Relaxed structures from a DFT study of interstitial C at the 1/2⟨110⟩ 60° dislocation in Pt (Fm-3m)

They can include metastable forms and reference structures, such as a clean host or a free molecule. Learned potentials proposed many of the starting structures, and made any amorphous part.

The defect in the dipole's cell (CPt630), relaxed in PBEsol with the first 426 atoms held:
631
Lattice="42.2779 0 -0.6929 1.1936 27.1104 0.6847 0 0 8.3149" pbc="T T T"
Pt 19.886 1.14 -0.294
Pt 40.86 10.074 -0.264
Pt 42.398 12.442 -0.335
Pt 14.929 1.365 -0.198
Pt 28.166 5.28 -0.194
Pt 23.306 5.441 -0.23
Pt 25.012 7.633 -0.173
Pt 39.349 7.726 -0.17
Pt 36.134 9.88 -0.16
Pt 41.211 3.319 -0.053
Pt 37.839 5.403 -0.083
Pt 29.799 7.508 -0.136
Pt 34.577 7.553 -0.115
Pt 31.403 9.778 -0.118
Pt 26.667 9.852 -0.117
Pt 23.578 12.271 -0.046
Pt 20.491 14.74 0.061
Pt 22.11 16.962 0.119
Pt 6.497 8.136 0.16
Pt 19.104 19.406 0.208
Pt 20.867 21.591 0.25
Pt 3.283 10.302 0.276
Pt 1.832 7.935 0.397
Pt 19.376 26.111 0.375
Pt 3.902 3.552 0.641
Pt 0.425 5.613 0.55
Pt 2.385 1.282 0.67
Pt 5.384 5.79 0.67
Pt 7.409 1.505 0.841
Pt 22.359 1.022 1.047
Pt 17.409 1.259 1.143
Pt 24.053 3.176 1.091
Pt 40.049 12.33 1.115
Pt 41.607 14.702 1.062
Pt 12.444 1.446 1.191
Pt 19.124 3.394 1.151
Pt 9.064 3.68 1.159
Pt 25.738 5.352 1.16
Pt 20.866 5.542 1.173
Pt 15.929 5.752 1.247
Pt 27.405 7.556 1.227
Pt 22.625 7.728 1.214
Pt 41.734 7.829 1.162
Pt 38.498 9.97 1.181
Pt 14.135 3.605 1.255
Pt 35.419 5.313 1.308
Pt 40.266 5.507 1.277
Pt 10.762 5.854 1.346
Pt 32.19 7.507 1.269
Pt 36.963 7.631 1.253
Pt 17.899 7.949 1.26
Pt 13.284 8.148 1.343
Pt 29.034 9.793 1.27
Pt 33.769 9.811 1.255
Pt 24.306 9.941 1.27
Pt 19.616 10.17 1.302
Pt 25.925 12.167 1.324
Pt 42.171 1.156 1.377
Pt 38.747 3.204 1.353
Pt 8.763 8.133 1.436
Pt 14.958 10.408 1.369
Pt 21.236 12.392 1.36
Pt 16.558 12.638 1.411
Pt 22.828 14.614 1.423
Pt 2.049 26.11 1.411
Pt 7.009 26.345 1.436
Pt 10.299 10.499 1.458
Pt 11.866 12.784 1.473
Pt 18.149 14.861 1.467
Pt 13.451 15.044 1.499
Pt 8.742 15.061 1.545
Pt 19.773 17.083 1.526
Pt 15.062 17.283 1.539
Pt 10.327 17.362 1.539
Pt 7.154 19.589 1.536
Pt 3.893 21.74 1.505
Pt 8.726 21.892 1.52
Pt 5.439 24.047 1.453
Pt 5.625 10.413 1.583
Pt 7.17 12.741 1.56
Pt 4.032 14.919 1.631
Pt 5.595 17.263 1.58
Pt 21.477 19.298 1.577
Pt 2.381 19.417 1.591
Pt 16.719 19.502 1.596
Pt 11.931 19.631 1.558
Pt 13.566 21.857 1.617
Pt 10.327 24.161 1.561
Pt 4.186 8.041 1.68
Pt 0.937 10.184 1.742
Pt 2.468 12.557 1.679
Pt 0.869 17.07 1.684
Pt 18.426 21.693 1.653
Pt 20.14 23.853 1.695
Pt 15.229 24.049 1.711
Pt 21.849 25.993 1.715
Pt 11.971 26.372 1.709
Pt 16.908 26.219 1.792
Pt 2.878 5.714 1.933
Pt 1.406 3.435 2.005
Pt 4.893 1.414 2.082
Pt 6.46 3.672 2.175
Pt 42.398 12.442 2.437
Pt 19.886 1.14 2.478
Pt 9.943 1.492 2.474
Pt 21.594 3.28 2.498
Pt 23.306 5.441 2.541
Pt 40.859 10.074 2.507
Pt 14.929 1.365 2.573
Pt 16.637 3.508 2.587
Pt 28.166 5.28 2.577
Pt 18.411 5.65 2.59
Pt 8.079 5.824 2.644
Pt 29.799 7.508 2.636
Pt 25.012 7.633 2.599
Pt 39.349 7.726 2.602
Pt 20.252 7.835 2.617
Pt 36.134 9.88 2.612
Pt 41.211 3.319 2.719
Pt 11.615 3.668 2.662
Pt 37.839 5.403 2.688
Pt 13.394 5.828 2.683
Pt 34.577 7.553 2.657
Pt 15.576 8.061 2.684
Pt 31.403 9.778 2.654
Pt 26.667 9.852 2.654
Pt 21.955 10.049 2.667
Pt 17.285 10.295 2.717
Pt 23.578 12.271 2.726
Pt 11.017 8.177 2.773
Pt 12.629 10.482 2.798
Pt 18.898 12.518 2.77
Pt 14.214 12.732 2.826
Pt 20.491 14.74 2.833
Pt 2.986 23.939 2.84
Pt 4.534 26.236 2.789
Pt 6.497 8.136 2.932
Pt 7.97 10.47 2.898
Pt 9.519 12.784 2.899
Pt 15.803 14.967 2.87
Pt 11.096 15.078 2.904
Pt 22.11 16.962 2.891
Pt 17.423 17.193 2.923
Pt 7.96 17.331 2.938
Pt 12.695 17.344 2.923
Pt 4.767 19.512 2.939
Pt 9.541 19.634 2.925
Pt 1.466 21.637 2.916
Pt 6.312 21.83 2.886
Pt 11.142 21.902 2.95
Pt 7.883 24.131 2.87
Pt 9.486 26.403 2.935
Pt 3.283 10.302 3.048
Pt 4.817 12.664 3.001
Pt 6.387 15.004 2.968
Pt 3.231 17.173 3.01
Pt 19.104 19.406 2.98
Pt 14.325 19.58 2.967
Pt 20.867 21.591 3.021
Pt 15.994 21.783 3.035
Pt 12.779 24.121 3.044
Pt 1.679 14.814 3.077
Pt 17.681 23.958 3.103
Pt 19.376 26.111 3.147
Pt 1.832 7.935 3.169
Pt 14.443 26.308 3.173
Pt 0.425 5.613 3.322
Pt 2.385 1.282 3.441
Pt 3.902 3.552 3.412
Pt 5.385 5.79 3.442
Pt 7.409 1.505 3.613
Pt 22.359 1.022 3.818
Pt 41.607 14.702 3.833
Pt 17.409 1.259 3.915
Pt 24.053 3.176 3.863
Pt 19.124 3.394 3.923
Pt 9.064 3.68 3.931
Pt 25.738 5.352 3.931
Pt 20.866 5.543 3.944
Pt 41.734 7.829 3.933
Pt 40.049 12.33 3.886
Pt 12.444 1.446 3.963
Pt 14.135 3.605 4.027
Pt 40.266 5.507 4.048
Pt 15.929 5.752 4.018
Pt 32.19 7.507 4.04
Pt 27.405 7.556 3.998
Pt 36.963 7.631 4.025
Pt 22.625 7.728 3.986
Pt 17.9 7.949 4.032
Pt 29.034 9.793 4.042
Pt 33.769 9.811 4.026
Pt 24.306 9.941 4.042
Pt 38.498 9.97 3.953
Pt 42.171 1.156 4.149
Pt 38.747 3.204 4.125
Pt 35.419 5.313 4.079
Pt 10.763 5.854 4.118
Pt 13.284 8.148 4.114
Pt 19.616 10.17 4.074
Pt 14.958 10.408 4.14
Pt 25.925 12.167 4.095
Pt 21.236 12.392 4.132
Pt 8.763 8.133 4.208
Pt 10.299 10.499 4.23
Pt 16.558 12.638 4.183
Pt 11.866 12.784 4.245
Pt 22.828 14.614 4.195
Pt 18.149 14.861 4.239
Pt 5.439 24.047 4.225
Pt 2.049 26.11 4.182
Pt 7.009 26.345 4.208
Pt 7.17 12.741 4.331
Pt 13.451 15.044 4.271
Pt 8.742 15.061 4.316
Pt 19.773 17.083 4.298
Pt 15.062 17.283 4.311
Pt 10.327 17.362 4.311
Pt 21.477 19.298 4.349
Pt 7.153 19.589 4.308
Pt 11.931 19.631 4.33
Pt 3.893 21.74 4.277
Pt 8.726 21.892 4.292
Pt 10.327 24.161 4.332
Pt 5.625 10.413 4.355
Pt 2.468 12.557 4.45
Pt 4.032 14.919 4.403
Pt 5.595 17.263 4.352
Pt 2.381 19.417 4.362
Pt 16.719 19.502 4.367
Pt 18.426 21.693 4.425
Pt 13.566 21.857 4.389
Pt 4.186 8.041 4.452
Pt 0.937 10.184 4.514
Pt 0.869 17.07 4.456
Pt 20.14 23.853 4.467
Pt 15.229 24.049 4.482
Pt 21.849 25.992 4.487
Pt 11.971 26.372 4.48
Pt 16.908 26.219 4.564
Pt 2.878 5.714 4.705
Pt 1.406 3.435 4.777
Pt 4.894 1.414 4.854
Pt 6.46 3.672 4.947
Pt 19.886 1.14 5.25
Pt 9.943 1.492 5.246
Pt 42.398 12.442 5.208
Pt 14.929 1.365 5.345
Pt 21.594 3.28 5.27
Pt 28.166 5.28 5.349
Pt 23.306 5.441 5.313
Pt 40.859 10.074 5.279
Pt 16.638 3.508 5.359
Pt 11.615 3.668 5.433
Pt 18.412 5.65 5.362
Pt 8.079 5.824 5.416
Pt 29.799 7.508 5.408
Pt 25.012 7.633 5.37
Pt 34.577 7.553 5.428
Pt 39.349 7.726 5.373
Pt 20.252 7.835 5.389
Pt 31.403 9.778 5.425
Pt 26.667 9.852 5.426
Pt 36.134 9.88 5.384
Pt 21.955 10.049 5.439
Pt 41.211 3.319 5.491
Pt 37.839 5.403 5.46
Pt 13.394 5.828 5.455
Pt 15.576 8.061 5.456
Pt 11.017 8.177 5.545
Pt 17.285 10.295 5.489
Pt 23.578 12.271 5.498
Pt 18.898 12.518 5.542
Pt 12.629 10.482 5.569
Pt 14.214 12.732 5.597
Pt 20.491 14.74 5.604
Pt 15.803 14.967 5.641
Pt 2.986 23.939 5.612
Pt 7.883 24.131 5.642
Pt 4.534 26.236 5.56
Pt 6.497 8.136 5.703
Pt 7.97 10.47 5.67
Pt 9.519 12.784 5.67
Pt 6.387 15.004 5.739
Pt 11.096 15.078 5.675
Pt 22.11 16.962 5.663
Pt 17.423 17.193 5.695
Pt 7.96 17.331 5.71
Pt 12.695 17.344 5.695
Pt 4.767 19.512 5.711
Pt 9.541 19.634 5.697
Pt 14.325 19.58 5.739
Pt 1.465 21.637 5.688
Pt 6.312 21.83 5.658
Pt 11.142 21.902 5.722
Pt 9.486 26.403 5.706
Pt 3.283 10.302 5.819
Pt 4.817 12.664 5.772
Pt 1.679 14.814 5.848
Pt 3.231 17.173 5.782
Pt 19.104 19.406 5.751
Pt 20.867 21.591 5.793
Pt 15.994 21.783 5.807
Pt 12.779 24.121 5.815
Pt 1.832 7.935 5.94
Pt 17.68 23.958 5.875
Pt 19.376 26.111 5.919
Pt 14.443 26.308 5.944
Pt 0.425 5.613 6.093
Pt 2.385 1.282 6.213
Pt 3.902 3.552 6.184
Pt 5.385 5.79 6.213
Pt 7.409 1.505 6.384
Pt 22.359 1.022 6.59
Pt 24.053 3.176 6.634
Pt 41.607 14.702 6.605
Pt 17.409 1.259 6.687
Pt 12.444 1.446 6.735
Pt 19.124 3.394 6.695
Pt 9.064 3.68 6.702
Pt 25.738 5.352 6.703
Pt 20.866 5.543 6.716
Pt 41.734 7.829 6.705
Pt 38.498 9.97 6.725
Pt 40.049 12.33 6.658
Pt 14.135 3.605 6.798
Pt 40.266 5.507 6.82
Pt 15.929 5.752 6.79
Pt 32.19 7.507 6.812
Pt 27.405 7.556 6.77
Pt 36.963 7.631 6.797
Pt 22.625 7.728 6.758
Pt 17.9 7.949 6.803
Pt 29.034 9.793 6.814
Pt 33.769 9.811 6.798
Pt 24.306 9.941 6.814
Pt 19.616 10.17 6.846
Pt 42.171 1.156 6.921
Pt 38.747 3.204 6.897
Pt 35.419 5.313 6.851
Pt 10.762 5.854 6.889
Pt 13.284 8.148 6.886
Pt 14.958 10.408 6.912
Pt 25.925 12.167 6.867
Pt 21.236 12.392 6.904
Pt 8.763 8.133 6.98
Pt 10.299 10.499 7.002
Pt 16.558 12.638 6.954
Pt 11.866 12.784 7.017
Pt 22.828 14.614 6.966
Pt 18.149 14.861 7.011
Pt 13.451 15.044 7.042
Pt 3.893 21.74 7.048
Pt 5.439 24.047 6.996
Pt 2.049 26.11 6.954
Pt 7.009 26.345 6.979
Pt 5.625 10.413 7.126
Pt 7.17 12.741 7.103
Pt 8.742 15.061 7.088
Pt 19.773 17.083 7.07
Pt 5.595 17.263 7.123
Pt 15.062 17.283 7.083
Pt 10.327 17.362 7.083
Pt 21.477 19.298 7.12
Pt 2.381 19.417 7.134
Pt 16.719 19.502 7.139
Pt 7.153 19.589 7.08
Pt 11.931 19.631 7.101
Pt 8.726 21.892 7.063
Pt 10.327 24.161 7.104
Pt 4.186 8.041 7.224
Pt 2.468 12.557 7.222
Pt 4.032 14.919 7.174
Pt 0.869 17.07 7.227
Pt 18.426 21.693 7.196
Pt 13.566 21.857 7.16
Pt 20.14 23.853 7.239
Pt 0.937 10.184 7.286
Pt 15.229 24.049 7.254
Pt 21.849 25.992 7.259
Pt 16.908 26.219 7.336
Pt 11.971 26.372 7.252
Pt 1.406 3.435 7.549
Pt 2.878 5.714 7.477
Pt 4.893 1.414 7.625
Pt 6.46 3.672 7.718
Pt 9.943 1.492 8.018
Pt 21.594 3.28 8.042
Pt 16.637 3.508 8.131
Pt 18.411 5.65 8.134
Pt 11.615 3.668 8.205
Pt 8.079 5.824 8.187
Pt 13.393 5.828 8.227
Pt 20.252 7.835 8.16
Pt 15.576 8.061 8.227
Pt 21.955 10.049 8.211
Pt 11.017 8.177 8.317
Pt 17.285 10.295 8.261
Pt 12.629 10.482 8.341
Pt 18.898 12.518 8.314
Pt 4.533 26.236 8.332
Pt 7.97 10.47 8.442
Pt 14.214 12.732 8.369
Pt 9.519 12.784 8.442
Pt 15.803 14.967 8.413
Pt 11.096 15.078 8.447
Pt 6.312 21.83 8.429
Pt 2.986 23.939 8.384
Pt 7.883 24.131 8.414
Pt 4.817 12.664 8.544
Pt 6.387 15.004 8.511
Pt 17.423 17.193 8.467
Pt 7.96 17.331 8.482
Pt 12.695 17.344 8.467
Pt 4.767 19.512 8.483
Pt 9.541 19.634 8.468
Pt 14.325 19.58 8.511
Pt 1.465 21.637 8.46
Pt 11.142 21.902 8.493
Pt 9.485 26.403 8.478
Pt 1.679 14.814 8.62
Pt 3.231 17.173 8.554
Pt 15.994 21.783 8.578
Pt 17.68 23.958 8.647
Pt 12.779 24.121 8.587
Pt 14.443 26.308 8.716
Pt 24.826 0.925 -0.366
Pt 29.769 0.775 -0.272
Pt 26.505 3.093 -0.284
Pt 39.263 14.584 -0.26
Pt 37.698 12.221 -0.21
Pt 31.41 2.981 -0.135
Pt 33.007 5.251 -0.098
Pt 28.275 12.092 -0.076
Pt 32.987 12.069 -0.12
Pt 34.564 14.382 -0.136
Pt 34.743 0.817 -0.019
Pt 39.692 1.038 0.01
Pt 36.297 3.102 -0.033
Pt 29.86 14.344 -0.047
Pt 25.168 14.497 0.012
Pt 31.436 16.604 -0.035
Pt 33.007 18.912 -0.045
Pt 26.774 16.731 0.056
Pt 28.467 18.987 0.085
Pt 30.612 21.208 0.125
Pt 23.829 19.176 0.161
Pt 25.747 21.384 0.179
C 32.505 21.558 0.202
Pt 27.578 23.553 0.187
Pt 29.292 25.709 0.25
Pt 32.666 23.523 0.3
Pt 22.607 23.744 0.271
Pt 24.323 25.885 0.284
Pt 34.364 25.656 0.592
Pt 36.425 21.351 0.736
Pt 39.363 25.875 0.744
Pt 37.863 23.609 0.763
Pt 42.805 23.828 0.779
Pt 41.317 21.535 0.864
Pt 27.292 0.843 1.03
Pt 39.913 19.21 1.016
Pt 38.455 16.839 1.137
Pt 28.959 3.022 1.157
Pt 30.592 5.239 1.246
Pt 35.344 12.132 1.228
Pt 36.916 14.47 1.191
Pt 35.269 18.987 1.231
Pt 32.259 0.743 1.266
Pt 33.851 3.015 1.324
Pt 30.629 12.054 1.292
Pt 32.211 14.333 1.3
Pt 33.773 16.64 1.298
Pt 37.206 0.915 1.403
Pt 27.511 14.402 1.37
Pt 29.099 16.643 1.402
Pt 30.745 18.908 1.431
Pt 24.445 16.837 1.477
Pt 26.159 19.07 1.511
Pt 28.182 21.307 1.544
Pt 23.301 21.482 1.601
Pt 30.077 23.49 1.57
Pt 25.081 23.64 1.612
Pt 26.802 25.789 1.631
Pt 33.784 21.303 1.656
Pt 31.798 25.67 1.752
Pt 35.319 23.499 2.017
Pt 36.856 25.746 2.104
Pt 41.843 25.991 2.122
Pt 38.866 21.435 2.247
Pt 40.331 23.715 2.179
Pt 42.282 19.314 2.333
Pt 24.824 0.925 2.405
Pt 40.797 16.958 2.445
Pt 29.762 0.779 2.502
Pt 26.504 3.093 2.487
Pt 39.263 14.585 2.511
Pt 37.563 19.106 2.499
Pt 31.409 2.981 2.639
Pt 37.699 12.221 2.561
Pt 34.564 14.388 2.635
Pt 36.119 16.72 2.602
Pt 36.291 3.095 2.741
Pt 33.006 5.25 2.675
Pt 28.275 12.09 2.696
Pt 32.987 12.071 2.652
Pt 29.86 14.343 2.725
Pt 31.438 16.613 2.739
Pt 32.986 18.988 2.738
Pt 34.715 0.793 2.755
Pt 39.681 1.034 2.783
Pt 25.169 14.496 2.783
Pt 26.774 16.728 2.828
Pt 28.463 18.986 2.859
Pt 23.827 19.175 2.932
Pt 30.759 21.264 2.904
Pt 25.725 21.379 2.956
Pt 27.555 23.552 2.96
Pt 22.602 23.744 3.041
Pt 29.281 25.713 3.021
Pt 32.607 23.435 3.068
Pt 24.32 25.884 3.054
Pt 34.303 25.62 3.36
Pt 36.317 21.354 3.502
Pt 37.819 23.586 3.541
Pt 39.339 25.861 3.518
Pt 41.314 21.534 3.631
Pt 42.8 23.828 3.551
Pt 27.285 0.843 3.802
Pt 39.915 19.206 3.783
Pt 28.956 3.023 3.93
Pt 38.455 16.84 3.907
Pt 32.241 0.728 4.038
Pt 30.591 5.239 4.018
Pt 35.344 12.134 3.998
Pt 36.917 14.473 3.961
Pt 35.249 18.998 4.009
Pt 33.847 3.007 4.095
Pt 30.63 12.055 4.064
Pt 32.212 14.338 4.071
Pt 27.512 14.402 4.142
Pt 33.772 16.652 4.061
Pt 37.186 0.902 4.172
Pt 29.103 16.648 4.172
Pt 24.445 16.836 4.248
Pt 30.741 18.934 4.196
Pt 26.156 19.067 4.282
Pt 28.196 21.305 4.301
Pt 30.054 23.482 4.334
Pt 33.566 21.292 4.35
Pt 23.284 21.479 4.374
Pt 25.068 23.638 4.384
Pt 26.792 25.788 4.403
Pt 31.767 25.647 4.515
Pt 35.222 23.442 4.799
Pt 40.327 23.715 4.946
Pt 36.809 25.713 4.872
Pt 41.836 25.991 4.891
Pt 38.881 21.43 5.002
Pt 42.281 19.315 5.105
Pt 24.823 0.925 5.178
Pt 40.797 16.957 5.217
Pt 29.758 0.776 5.271
Pt 26.504 3.093 5.26
Pt 37.699 12.221 5.332
Pt 39.263 14.585 5.283
Pt 37.569 19.098 5.258
Pt 31.408 2.978 5.41
Pt 33.006 5.249 5.446
Pt 32.987 12.07 5.423
Pt 34.564 14.385 5.405
Pt 36.118 16.718 5.37
Pt 34.713 0.789 5.523
Pt 36.29 3.094 5.509
Pt 28.275 12.091 5.467
Pt 29.86 14.344 5.496
Pt 31.437 16.615 5.509
Pt 32.991 18.965 5.517
Pt 39.683 1.036 5.551
Pt 25.169 14.497 5.555
Pt 26.774 16.728 5.599
Pt 28.462 18.985 5.626
Pt 30.77 21.263 5.638
Pt 23.827 19.175 5.705
Pt 25.72 21.378 5.717
Pt 27.549 23.549 5.728
Pt 32.6 23.419 5.821
Pt 22.603 23.743 5.816
Pt 29.271 25.711 5.792
Pt 24.319 25.884 5.827
Pt 34.298 25.61 6.133
Pt 36.417 21.346 6.269
Pt 37.848 23.598 6.3
Pt 42.803 23.829 6.321
Pt 39.347 25.868 6.284
Pt 41.319 21.535 6.405
Pt 27.29 0.842 6.575
Pt 39.915 19.207 6.554
Pt 28.957 3.022 6.702
Pt 36.916 14.471 6.733
Pt 38.455 16.837 6.68
Pt 32.253 0.733 6.809
Pt 30.592 5.239 6.789
Pt 30.629 12.054 6.835
Pt 35.344 12.131 6.77
Pt 32.211 14.334 6.841
Pt 33.777 16.633 6.827
Pt 35.279 18.983 6.769
Pt 37.207 0.915 6.941
Pt 33.849 3.011 6.864
Pt 27.511 14.402 6.913
Pt 29.1 16.646 6.944
Pt 24.446 16.837 7.02
Pt 30.744 18.925 6.959
Pt 26.16 19.072 7.054
Pt 28.186 21.306 7.055
Pt 33.759 21.264 7.052
Pt 23.301 21.482 7.148
Pt 30.069 23.479 7.097
Pt 25.08 23.64 7.158
Pt 26.799 25.789 7.177
Pt 31.776 25.658 7.275
Pt 35.325 23.477 7.559
Pt 36.857 25.744 7.64
Pt 40.341 23.719 7.719
Pt 41.846 25.993 7.662
Pt 38.889 21.434 7.78
Pt 42.281 19.315 7.877
Pt 40.796 16.958 7.989
Pt 37.574 19.094 8.035
Pt 36.117 16.713 8.146
